Calculated properties

HSE predicts that P_{O} (next to 1 Al) in C3A in I4/mmm (1/30 substitution) has a net spin magnetization integrated over the cell of 1 Bohr magnetons and a largest local magnetic moment (spin contribution) of 0.419 Bohr magnetons. GGA-PBEsol gives Si substituting for P in ZrP2O7 in Pnnm (1 in 8) a net spin magnetization integrated over the cell of 0.929 Bohr magnetons and a largest local magnetic moment (spin contribution) of 0.154 Bohr magnetons. TM gives Ru3CoNi2 in Cm a calculated electronic band gap of 0.00 eV. HISS gives the BaBi3(111) surface in Pm-3m (slab thickness = 11.7 Å) a calculated electronic band gap of 0.00 eV. GGA-PBEsol gives Pt_{Nb} (11-fold site) in pentaniobium trisilicide in Fmmm (1/20 substitution) a D(E) averaged from about 0.4 eV below to about 0.4 eV above E_F of 0.441 states/eV per atom. r²SCAN gives a neutral Mn-on-Fe antisite (next to 3 Co, 6 Fe and 3 Mn) in MnFe4Co in P3m1 (54-atom cell) a D(E) averaged from about 0.4 eV below to about 0.4 eV above E_F of 1.294 states/eV per atom. r²SCAN gives the (100) surface of Ni4Cu3Al in I4/mmm (5.4 Å film) a vacuum work function of 4.86 eV. AM05 gives W2TiMoSi4 in Pmm2 a D(E) averaged from about 0.4 eV below to about 0.4 eV above E_F of 0.523 states/eV per atom. rev-vdW-DF2 predicts that MgInAl in I4mm has a D(E) averaged from about 0.4 eV below to about 0.4 eV above E_F of 0.450 states/eV per atom. r²SCAN+rVV10 gives the dicalcium nitride hydride(11-20) surface in R-3m (slab thickness = 10.6 Å) an EA of 1.53 eV. HSE12 gives a (100)-oriented slab of SrMnSi (film thickness ~10 Å, plane indexed on the ordered lattice) a calculated electronic band gap of 0.00 eV. DFT-LDA predicts that Pd_{Hf} in CdI2-type hafnium(IV) sulfide (1/9 substitution) has a calculated widest gap in the density of states around E_F of 0.648 eV and a calculated gap between the highest occupied and lowest unoccupied levels of 0.648 eV. Measurements on undoped HfS2 (P-3m1) find a band gap of 1.96 eV.